## CuRhY2 in Amm2
r²SCAN results
field gradient Vzz (Rh): -4.54 ×10²¹ V/m²
field gradient's asymmetry (Rh): 0.58
field gradient Vzz (Cu): -3.69 ×10²¹ V/m²
field gradient's asymmetry (Cu): 0.79
quadrupole coupling size (Cu): 19.6 MHz
highest NQR line (Cu): 10.8 MHz

## Al7Co16Zr6 in Fm-3m
r²SCAN results
magnetisation: 0.014 T
spin polarisation at Fermi level: 6 %

## Rh5Sb2Y in Immm
r²SCAN results
nearest neighbours (Rh–Sb): 2.51 Å
nearest neighbours (Y–Rh): 3.22 Å

## CrO6P2 in C2/c
r2SCAN+U results
mean Bader charge (Cr): 1.60 e
mean Bader charge (P): 3.88 e
mean Bader charge (O): -1.56 e

## Al4TaTi5 in P4/mmm
r²SCAN results
unscreened plasma energy of free electrons: 2.86 eV
least unscreened plasma energy over polarisations: 1.01 eV
lowest plasmon: 17.48 eV
plasmonic quality −ε1/ε2 at 633 nm: 0.07
sunlight absorbed by an opaque piece: 42 %
daylight through a 10 nm film: 21 %

## C16H20FeN14S2 in P-1
r2SCAN+rVV10 results
mean Bader charge (Fe): 1.35 e
mean Bader charge (C): 0.68 e
mean Bader charge (N): -1.03 e
mean Bader charge (H): 0.10 e
mean Bader charge (S): 0.13 e

## AlAu2Ca in Pnma
r²SCAN results
plasma frequency: 3.88 eV
rms Fermi velocity: 6.32 ×10⁵ m/s
resistivity times mean free path: 21.8 ×10⁻¹⁶ Ω m²
lowest plasma frequency: 2.91 eV
highest plasma frequency: 4.87 eV
resistivity times mean free path along best axis: 14.5 ×10⁻¹⁶ Ω m²

## AuMgPd2 in P4/mmm
r²SCAN results
permittivity at 633 nm (ε1): -4.4
permittivity at 633 nm (ε2): 24